Simulation summary

| crystal | space group | case | functional | result |
|---|---|---|---|---|
| SnSi6C | Pm | ε_biax = -2.25% in the (100) plane, all other strains zero | HSE06 | energy relative to the unstrained structure 15.63 meV/atom; mean in-plane stress σ∥ (positive = tensile) -6.214 GPa |
| 2H-ZnSe | - | +1% axial strain in the [1-100] direction | PET-MAD-S 1.6 (machine-learned potential) | energy relative to the unstrained structure 0.549 meV/atom; uniaxial stress (tension positive) 0.779 GPa |
| w-InN | - | sheared by +3.6% between the [1-100] and [11-20] axes | PET-OMAD-S+D3(BJ) (machine-learned potential) | energy relative to the unstrained structure 2.912 meV/atom; shearing stress 1.709 GPa |
| CdI2-type HfS2 | - | +3% axial strain in the [1-100] direction | r²SCAN+D3(BJ) | energy relative to the unstrained structure 8.624 meV/atom; uniaxial stress (tension positive) 4.219 GPa |
| Cu2CaSiS4 | I-42m | +1.6% [100] uniaxial strain, lateral dimensions fixed | r²SCAN | energy relative to the unstrained structure 1.754 meV/atom; uniaxial stress (tension positive) 1.767 GPa |
| monoclinic CaGe2O5 | - | -2% (001) biaxial strain | r²SCAN | energy relative to the unstrained structure 8.041 meV/atom; mean in-plane stress σ∥ (positive = tensile) -5.822 GPa |
| Pd3AuW2 | Pmm2 | +0.8% axial strain in the [001] direction | CHGNet 0.3.0 (machine-learned potential) | energy relative to the unstrained structure 0.220 meV/atom; uniaxial stress (tension positive) 0.558 GPa |
| Cd2MgSeSTe | Cm | +2% (001) biaxial strain | vdW-DF2 | energy relative to the unstrained structure 3.571 meV/atom; mean in-plane stress σ∥ (positive = tensile) 0.959 GPa |
| Rh | P63/mmc | -1% (0001) biaxial strain | MEAM (force field) | energy relative to the unstrained structure 5.374 meV/atom; mean in-plane stress σ∥ (positive = tensile) -6.432 GPa |
| Bi4SOSe2Cl4 | Cm | +4.5% [001] uniaxial strain, lateral dimensions fixed | rVV10 | energy relative to the unstrained structure 5.321 meV/atom; uniaxial stress (tension positive) 1.193 GPa |
| zinc-blende InSb | - | ε_biax = +3% in the (001) plane, all other strains zero | r²SCAN | energy relative to the unstrained structure 17.33 meV/atom; mean in-plane stress σ∥ (positive = tensile) 2.485 GPa |
| Co4MoTi5 | P4/mmm | -1.5% (110) biaxial strain | MACE-MPA-0 (machine-learned potential) | energy relative to the unstrained structure 4.162 meV/atom; mean in-plane stress σ∥ (positive = tensile) -3.347 GPa |
| AgK2Cs3Sb2 | R-3m | -4.5% (0001) biaxial strain | PET-OMAD-S (machine-learned potential) | energy relative to the unstrained structure 21.37 meV/atom; mean in-plane stress σ∥ (positive = tensile) -2.097 GPa |
| rutile GeO2 | - | -2% axial strain in the [001] direction | SG4 | energy relative to the unstrained structure 5.210 meV/atom; uniaxial stress (tension positive) -8.882 GPa |
| chalcopyrite MgSiP2 | I-42d | +1% uniaxial strain along [110] | SevenNet-0 (machine-learned potential) | energy relative to the unstrained structure 0.447 meV/atom; uniaxial stress (tension positive) 0.675 GPa |
| Cu2ZnSiSe2Te2 | Fmm2 | +1% uniaxial strain along [001] | LDA+U | energy relative to the unstrained structure 0.353 meV/atom; uniaxial stress (tension positive) 0.519 GPa |
| NiAs-type MgTe | - | sheared by +4.5% between the [1-100] and [11-20] axes | r²SCAN | energy relative to the unstrained structure 3.991 meV/atom; shearing stress 1.080 GPa |
| NaIn2I3 | Immm | -3% biaxial strain in the (010) plane | SCAN+rVV10 | energy relative to the unstrained structure 11.31 meV/atom; mean in-plane stress σ∥ (positive = tensile) -1.797 GPa |
| HgSe | Pnma | -1.5% biaxial strain in the (100) plane | r²SCAN+D3(BJ) | energy relative to the unstrained structure 2.445 meV/atom; mean in-plane stress σ∥ (positive = tensile) -0.936 GPa |
| PbSiO3 | Pm-3m | -3% (001) biaxial strain | BLYP | energy relative to the unstrained structure 13.13 meV/atom; mean in-plane stress σ∥ (positive = tensile) -6.610 GPa |
| ordered ZnS0.5Se0.5 | I-42d | +0.5% (110) biaxial strain | MACE-MPA-0 (machine-learned potential) | energy relative to the unstrained structure 0.413 meV/atom; mean in-plane stress σ∥ (positive = tensile) 0.600 GPa |
| LiI | P-3m1 | -1% axial strain in the [1-100] direction | rVV10 | energy relative to the unstrained structure 0.102 meV/atom; uniaxial stress (tension positive) -0.101 GPa |
| InGaZnO4 | R3m | +2% uniaxial strain along [0001], other dimensions held | r²SCAN | energy relative to the unstrained structure 3.860 meV/atom; uniaxial stress (tension positive) 5.235 GPa |
| CaZn4Se4Te | Imm2 | +1.5% shear strain between [100] and [010] | r²SCAN | energy relative to the unstrained structure 0.217 meV/atom; shearing stress 0.178 GPa |